First-principles data

Q: What does r2SCAN + harmonic transition-state theory give for migration of the P interstitial in zirconium disilicide in Cmcm, no. 63 (kick-out configuration with P in place of Si at the energy minimum, transport along the fastest axis [100]) (remark: not checked against measurements; one saddle of the network is mostly a move of host atoms, with an assumed prefactor; a lower path may have been missed; most of the impurity would be trapped at vacancies, so a measured diffusivity would be lower)?
A: The log10 diffusivity (m²/s, T = 100 °C) is -21.0, the log10 diffusivity (m²/s, T = 400 °C) is -14.7, the log10 diffusivity (m²/s, T = 800 °C) is -11.8, the diffusion Ea (local Arrhenius slope, 400 °C) is 1.04 eV and the common logarithm of the diffusion frequency factor D₀ in m²/s at 400 °C is -6.9.

Task: estimate the RPBE + harmonic transition-state theory on rescaled r2SCAN geometries and vibrations result for migration of the B interstitial in TiAlN₂ in I4₁/amd, no. 141 (migrating boron ejects and replaces a lattice nitrogen atom, in the [001] direction, where transport is slowest) (remark: not checked against measurements; most of the impurity would be trapped at vacancies, so a measured diffusivity would be lower).
Answer: log10 diffusivity (m²/s, T = 100 °C) -18.8, log10 diffusivity (m²/s, T = 400 °C) -13.0, log10 diffusivity (m²/s, T = 800 °C) -10.6, diffusion Ea (local Arrhenius slope, 400 °C) 0.96 eV and common logarithm of the diffusion frequency factor D₀ in m²/s at 400 °C -5.9

Task: estimate the PBEsol + harmonic transition-state theory on rescaled r2SCAN geometries and vibrations result for an additional H atom in a-W₄N (averaged over cells, tunneling neglected) (remark: not checked against measurements; for H in metallic glasses such barriers are mostly above the measured ones; a learned potential made the glass; may be off by several orders of magnitude).
Answer: base-10 logarithm of the diffusivity in m²/s at 25 °C -23.1, base-10 logarithm of the diffusivity in m²/s at 100 °C -19.8 and base-10 logarithm of the diffusivity in m²/s at 400 °C -13.9

Q: What does r2SCAN + harmonic transition-state theory give for migration of the Br interstitial in tantalum(III) nitride in P6̄m2, no. 187 (kick-out configuration with Br in place of N at the energy minimum, transport along the fastest axis [001]) (remark: not checked against measurements; the small cell strains the interstitial, raising its energy; the small cell strains the saddle, raising its energy; a lower path may have been missed; most of the impurity would be trapped at vacancies, so a measured diffusivity would be lower; reaching this path from the most stable site may cost more)?
A: The log10 diffusivity (m²/s, T = 100 °C) is -79.5, the log10 diffusivity (m²/s, T = 400 °C) is -47.0, the log10 diffusivity (m²/s, T = 800 °C) is -32.1, the diffusion Ea (local Arrhenius slope, 400 °C) is 5.37 eV and the common logarithm of the diffusion frequency factor D₀ in m²/s at 400 °C is -6.8.

Task: estimate the r2SCAN + harmonic transition-state theory result for migration of the B interstitial in dinickel silicide in Pnma, no. 62 (along [100], the slowest diffusion direction) (remark: not checked against measurements; most of the impurity would be trapped at vacancies, so a measured diffusivity would be lower; reaching this path from the most stable site may cost more).
Answer: log10 diffusivity (m²/s, T = 100 °C) -19.6, log10 diffusivity (m²/s, T = 400 °C) -13.6, log10 diffusivity (m²/s, T = 800 °C) -10.8, diffusion Ea (local Arrhenius slope, 400 °C) 1.00 eV and common logarithm of the diffusion frequency factor D₀ in m²/s at 400 °C -6.1

Task: estimate the RPBE + harmonic transition-state theory on rescaled r2SCAN geometries and vibrations result for migration of the Cl interstitial in molybdenum hemicarbide in Pbcn, no. 60 (in the direction of most rapid transport, [001]) (remark: not checked against measurements; the lowest interstitial has a host atom off its site, which may take a high barrier to reach; in the undisturbed crystal it would dissolve less, bind to vacancies more strongly and perhaps move faster; the small cell strains the saddle, raising its energy; one saddle of the network is mostly a move of host atoms, with an assumed prefactor; most of the impurity would be trapped at vacancies, so a measured diffusivity would be lower; reaching this path from the most stable site may cost more).
Answer: log10 diffusivity (m²/s, T = 100 °C) -15.3, log10 diffusivity (m²/s, T = 400 °C) -11.6, log10 diffusivity (m²/s, T = 800 °C) -9.9, diffusion Ea (local Arrhenius slope, 400 °C) 0.62 eV and common logarithm of the diffusion frequency factor D₀ in m²/s at 400 °C -7.0

Task: estimate the RPBE + harmonic transition-state theory on rescaled r2SCAN geometries and vibrations result for migration of the Cl interstitial in rhodium monosilicide in Pnma, no. 62 (stable site: Cl in place of Si, Si pushed out, slowest path, the [100] direction) (remark: not checked against measurements; the small cell strains the saddle, raising its energy; the barrier for three-dimensional diffusion is at rougher settings; one hop wasn't confirmed by a DFT saddle, so a barrier may be higher; most of the impurity would be trapped at vacancies, so a measured diffusivity would be lower).
Answer: log10 diffusivity (m²/s, T = 100 °C) -25.8, log10 diffusivity (m²/s, T = 400 °C) -17.2, log10 diffusivity (m²/s, T = 800 °C) -13.3, diffusion Ea (local Arrhenius slope, 400 °C) 1.41 eV and common logarithm of the diffusion frequency factor D₀ in m²/s at 400 °C -6.6

Q: What does PBEsol + harmonic transition-state theory on rescaled r2SCAN geometries and vibrations give for migration of the C interstitial in osmium in P6₃/mmc, no. 194 (along the slowest direction, in the (001) plane) (remark: the same calculation in r2SCAN missed its lab check on diffusivities)?
A: The log10 diffusivity (m²/s, T = 100 °C) is -30.0, the log10 diffusivity (m²/s, T = 400 °C) is -19.3, the log10 diffusivity (m²/s, T = 800 °C) is -14.4, the diffusion Ea (local Arrhenius slope, 400 °C) is 1.77 eV and the common logarithm of the diffusion frequency factor D₀ in m²/s at 400 °C is -6.1.

Q: What does PBEsol + harmonic transition-state theory on rescaled r2SCAN geometries and vibrations give for migration of the N interstitial in ditantalum carbide in P3̄m1, no. 164 (direction of maximum diffusivity, which lies in the (001) plane) (remark: not checked against measurements; one saddle of the network is mostly a move of host atoms, with an assumed prefactor)?
A: The log10 diffusivity (m²/s, T = 100 °C) is -43.0, the log10 diffusivity (m²/s, T = 400 °C) is -26.5, the log10 diffusivity (m²/s, T = 800 °C) is -18.9, the diffusion Ea (local Arrhenius slope, 400 °C) is 2.73 eV and the common logarithm of the diffusion frequency factor D₀ in m²/s at 400 °C is -6.1.

Q: What does r2SCAN+rVV10 + harmonic transition-state theory on rescaled r2SCAN geometries and vibrations give for migration of the Br interstitial in elemental tantalum in Im3̄m, no. 229 (remark: not checked against measurements; most of the impurity would be trapped at vacancies, so a measured diffusivity would be lower)?
A: The log10 diffusivity (m²/s, T = 100 °C) is -16.5, the log10 diffusivity (m²/s, T = 400 °C) is -12.2, the log10 diffusivity (m²/s, T = 800 °C) is -10.3, the diffusion Ea (local Arrhenius slope, 400 °C) is 0.71 eV and the common logarithm of the diffusion frequency factor D₀ in m²/s at 400 °C is -6.9.

Q: What does r2SCAN + harmonic transition-state theory give for migration of the B interstitial in moly disilicide in I4/mmm, no. 139 (along the slowest direction, in the (001) plane) (remark: not checked against measurements; most of the impurity would be trapped at vacancies, so a measured diffusivity would be lower)?
A: The log10 diffusivity (m²/s, T = 100 °C) is -42.4, the log10 diffusivity (m²/s, T = 400 °C) is -26.2, the log10 diffusivity (m²/s, T = 800 °C) is -18.6, the diffusion Ea (local Arrhenius slope, 400 °C) is 2.70 eV and the common logarithm of the diffusion frequency factor D₀ in m²/s at 400 °C is -5.9.

Q: What does r2SCAN+rVV10 + harmonic transition-state theory on rescaled r2SCAN geometries and vibrations give for migration of the N interstitial in pentatitanium trisilicide in P6₃/mcm, no. 193 (along the slowest direction, in the (001) plane) (remark: not checked against measurements)?
A: The log10 diffusivity (m²/s, T = 100 °C) is -66.8, the log10 diffusivity (m²/s, T = 400 °C) is -39.4, the log10 diffusivity (m²/s, T = 800 °C) is -26.7, the diffusion Ea (local Arrhenius slope, 400 °C) is 4.54 eV and the common logarithm of the diffusion frequency factor D₀ in m²/s at 400 °C is -5.4.

Q: What does r2SCAN+rVV10 + harmonic transition-state theory on rescaled r2SCAN geometries and vibrations give for migration of the Ar interstitial in titanium(IV) carbide in Fm3̄m, no. 225 (host C pushed off its site and replaced by Ar in the relaxed initial state) (remark: not checked against measurements; the lowest interstitial has a host atom off its site, which may take a high barrier to reach; the small cell strains the saddle, raising its energy; a lower path may have been missed; most of the impurity would be trapped at vacancies, so a measured diffusivity would be lower)?
A: The log10 diffusivity (m²/s, T = 100 °C) is -83.1, the log10 diffusivity (m²/s, T = 400 °C) is -48.9, the log10 diffusivity (m²/s, T = 800 °C) is -33.1, the diffusion Ea (local Arrhenius slope, 400 °C) is 5.67 eV and the common logarithm of the diffusion frequency factor D₀ in m²/s at 400 °C is -6.5.

Q: What does r2SCAN + harmonic transition-state theory give for Ar migration by the interstitial mechanism in TaC in Fm-3m (at rest Ar takes a site of C and pushes that atom out) (remark: not checked against measurements; the small cell strains the interstitial, raising its energy; the small cell strains the saddle, raising its energy; a lower path may have been missed; most of the impurity would be trapped at vacancies, so a measured diffusivity would be lower)?
A: The log10 diffusivity (m²/s, T = 100 °C) is -55.3, the log10 diffusivity (m²/s, T = 400 °C) is -34.1, the log10 diffusivity (m²/s, T = 800 °C) is -24.3, the diffusion Ea (local Arrhenius slope, 400 °C) is 3.51 eV and the common logarithm of the diffusion frequency factor D₀ in m²/s at 400 °C is -7.8.

Task: estimate the r2SCAN+rVV10 + harmonic transition-state theory on rescaled r2SCAN geometries and vibrations result for migration of the Br interstitial in scandium trialuminide in Pm3̄m, no. 221 (host Al pushed off its site and replaced by Br in the relaxed initial state) (remark: not checked against measurements; the small cell strains the saddle, raising its energy; most of the impurity would be trapped at vacancies, so a measured diffusivity would be lower).
Answer: log10 diffusivity (m²/s, T = 100 °C) -28.0, log10 diffusivity (m²/s, T = 400 °C) -18.8, log10 diffusivity (m²/s, T = 800 °C) -14.6, diffusion Ea (local Arrhenius slope, 400 °C) 1.51 eV and common logarithm of the diffusion frequency factor D₀ in m²/s at 400 °C -7.5

Task: estimate the RPBE + harmonic transition-state theory on rescaled r2SCAN geometries and vibrations result for O migration by the interstitial mechanism in VSi2 in P6222 (in the slowest direction, along [001]) (remark: not checked against measurements; a lower path may have been missed).
Answer: log10 diffusivity (m²/s, T = 100 °C) -15.1, log10 diffusivity (m²/s, T = 400 °C) -11.3, log10 diffusivity (m²/s, T = 800 °C) -9.5, diffusion Ea (local Arrhenius slope, 400 °C) 0.64 eV and common logarithm of the diffusion frequency factor D₀ in m²/s at 400 °C -6.5